Calculations on Cu2B2STe3 in C2 with PET-MAD-S 1.6 (machine-learned potential) yield a Debye characteristic temperature from elastic data of 334.1 K. Calculations on TaNb₃B₄ (tantalum niobium boride) in Cm with HSE yield a Debye characteristic temperature from elastic data of 719.5 K. With GGA-PBEsol, we obtain for ScAgS₂ (scandium silver sulfide) in P3m1 a Debye characteristic temperature from elastic data of 271.4 K. With HSE, we obtain for Ti₃GaC (titanium gallium carbide) in Cmcm a Debye characteristic temperature from elastic data of 655.7 K. Calculations on BaCuIn in P-6m2 with HSE yield a Debye characteristic temperature from elastic data of 151.4 K. With GGA-PBEsol, we obtain for intermetallic IrRuCu₂Al₄ in Cmm2 a Debye characteristic temperature from elastic data of 461.4 K. With GGA-PBEsol, we obtain for intermetallic SrPtGa₂ in R3̄m a Debye characteristic temperature from elastic data of 231.6 K. With GGA-PBEsol, we obtain for SrAuP (strontium gold phosphide) in P6̄m2 a Debye characteristic temperature from elastic data of 263.8 K. With GGA-PBEsol, we obtain for Bi₄Mg₄Rb₂KCs in I4mm a Debye characteristic temperature from elastic data of 154.5 K. Calculations on ZrAuAl2 in P4/mmm with GGA-PBEsol yield a Debye characteristic temperature from elastic data of 369.2 K. With GGA-PBEsol, we obtain for In₄CdP₄S in R3m a Debye characteristic temperature from elastic data of 279.9 K. Calculations on intermetallic MgSc₂In in P4/mmm with SG4 yield a Debye characteristic temperature from elastic data of 350.3 K.